180° domain wall on (100) in polar orthorhombic (Pca21) ZrO2, with the tetragonal pattern kept and the polar layers shifted by half a cell, strained across the polar axis by 0% along a and -3% along b / LDA on r2SCAN+rVV10 geometries (remark: not checked against measurements; the saddle didn't converge) / coherent domain-wall motion barrier per step, with O kept in its cation tetrahedron 0.4 mJ/m²